Computed values

tetragonal Ca2MgPbGe2 in P-4m2 was studied in SevenNet-l3i5 (machine-learned potential), where its mixing enthalpy with respect to F-43m CaMgGe and F-43m CaPbGe equals -2.758 meV atom⁻¹.